Computed values

NiAs-type AlP (P63/mmc), C substituting for P, 1 in 18 | PET-OMAD-S (machine-learned potential) | ΔE_sub: 2.19 eV